With r2SCAN meta-GGA, we obtain for BaAs (P-6m2) (remark: doubtful) a hole mass (harmonic mean over directions) of 0.969 m_e.

With DFT (PBEsol), we obtain for ordered KBeP0.5As0.5 (P-6m2) a hole mass (harmonic mean over directions) of 0.357 m_e, a shear modulus (Hill average) of 34.22 GPa, a Young's modulus (Hill average) of 81.94 GPa, an elastic constant C11 of 130.8 GPa and an elastic constant C12 of 30.03 GPa.

With DFT (PBEsol), we obtain for ordered KLaS0.5Se1.5 (P3m1) (remark: doubtful) a hole mass (harmonic mean over directions) of 0.790 m_e.

With r2SCAN meta-GGA, we obtain for TaNb2N5 (Cmc21) a hole mass (harmonic mean over directions) of 0.566 m_e, a highest zone-centre vibration of the computed cell of 857.9 cm⁻¹ and an energy of mixing from Ta3N5 and Nb3N5 in the Cmcm structure of 2.085 meV/atom.

Calculations on MgCuP (P6_3mc) with MS1 yield a hole mass (harmonic mean over directions) of 0.258 m_e.

Calculations on Sr2TeCl2 (P-3m1) with WC (remark: doubtful) yield a hole mass (harmonic mean over directions) of 0.746 m_e.

Calculations on Mg4SSe2Te (P-4m2) with DFT (PBEsol) (remark: doubtful) yield a hole mass (harmonic mean over directions) of 0.673 m_e.

With DFT (PBEsol), we obtain for Ag2GeS2Te (Cmc2_1) a hole mass (harmonic mean over directions) of 0.125 m_e, a shear modulus (Hill average) of 15.93 GPa, a Young's modulus (Hill average) of 43.74 GPa, a highest zone-centre vibration of the computed cell of 383.5 cm⁻¹, a Poisson's ratio (Hill average) of 0.373 and a longitudinal speed of sound in a polycrystal of 3.794 km/s.

Calculations on SnGe2O6 (P-31m) with r2SCAN+D3(BJ) (remark: doubtful) yield a hole mass (harmonic mean over directions) of 2.382 m_e.

Calculations on Na2PbS2 (P-3m1) with WC yield a hole mass (harmonic mean over directions) of 0.948 m_e.

Calculations on ordered Mg0.5Cd0.5O (I-42d) with DFT (PBEsol) yield a hole mass (harmonic mean over directions) of 0.813 m_e, a shear modulus (Hill average) of 29.84 GPa, a Young's modulus (Hill average) of 82.21 GPa, an elastic constant C11 of 134.0 GPa, an elastic constant C12 of 103.8 GPa and an elastic constant C13 of 102.0 GPa.

Calculations on ScGe2SbSeS4 (Cm) with HSE12+SOC yield a hole mass (harmonic mean over directions) of 0.335 m_e.